According to DFT (PBEsol), Au9Cd3Sn2Pb in #146 (remark: doubtful: the cell and its end members may not have kept one structure) has a mixing enthalpy with respect to P3m1 Au3CdPb and P3m1 Au3CdSn of -2.146 meV/atom.